First-principles data

When the four-layer Shockley stacking fault 4SSF (4,4) on (0001) in SiC (P6₃mc, #186) (4H polytype, Zhdanov numbers counted towards the Si face) is calculated with r²SCAN with an RPA correction (remark: not checked against measurements), the fault energy per unit area is -12.5 mJ/m².
When the (0001) I2 intrinsic stacking fault in AlN (P6₃mc, #186) (with 2×10²⁰ free holes per cm³) is calculated with HSE06 on r²SCAN geometries (remark: not checked against measurements), the fault energy per unit area is 229 mJ/m².